Computed values

chalcopyrite magnesium germanium arsenide (start: r²SCAN, carriers: electrons) was studied in G0W0@r²SCAN, where its smallest principal electron effective mass (G₀W₀) equals 0.12 m_e, its electron effective mass m* from one-shot GW along the axis of largest mass equals 0.13 m_e, its DOS mass of electrons m_de from G0W0 quasiparticle bands equals 0.12 m_e, its assured electron density-of-states effective mass (G0W0) equals 0.12 m_e, its G0W0 Fermi surface complexity factor for electrons equals 0.9 and its assured n-type complexity factor calculated with G0W0 equals 0.9.

C14 ScFe2 (space group P63/mmc) was studied in r²SCAN, where its spectral bandwidth of optical hyperbolicity equals 0.00 eV, its chroma √(a*² + b*²) equals 4, its CIE 1976 lightness (L*) equals 80, its red–green coordinate a* equals 0.00, its b* color value (+ yellow, − blue) equals 4 and its minimum plasma energy over polarizations equals 2.72 eV.

CuCd2GaTe4 (space group I-4) (temperature: 300, grain: 20) was studied in r²SCAN, where its lattice thermal conductivity along the most conductive direction at 300 K (BTE, r2SCAN) equals 4.96 W/mK, its Tr(κ_L)/3 of the isotopically pure material at 300 K (BTE, r2SCAN functional) equals 4.87 W/mK, its four-phonon (4ph) share of scattering among the phonons responsible for heat transport at 300 K from the Peierls–Boltzmann equation in r2SCAN equals 19.0 %, its Λ_50 at 300 K (phonon BTE, r2SCAN) equals 154.5 nm, its lattice thermal conductivity κ_a at 300 K from r2SCAN BTE calculations equals 4.96 W/mK and its phonon thermal conductivity along b at 300 K from r²SCAN Boltzmann transport calculations equals 4.96 W/mK.

The (310) surface of CuSc2Se4 (space group Fd-3m) was studied in r²SCAN+rVV10, where its surface energy equals 0.67 J/m2.

Within HSE06, Bi3ScO6 (space group R-3) is found to have a calculated band-gap energy of 3.39 eV.

Within r²SCAN, La3Au3Bi4 (space group I-43d) is found to have a magnetization M of 0.00 μB/atom.

PdPt2Sb2 (space group R-3m) was studied in r²SCAN, where its G equals 34 GPa and its Young's modulus equals 93 GPa.

Within r²SCAN+rVV10, CsAsOF4 (space group P21/c) is found to have an incompressibility of 24 GPa.